DFT results

At the r²SCAN level, a regular Si-Si bond near the SiO2/Si0.5Ge0.5(001) interface with Si0.5Ge0.5 strained to Si (1.6 Å into the Si0.5Ge0.5 from interface 1, total charge 0, reaction: Si-Si + HF → Si-F + H-Si) (remark: one path at one site in one model; not checked against measurements) shows a barrier for the forward reaction of 1.89 eV.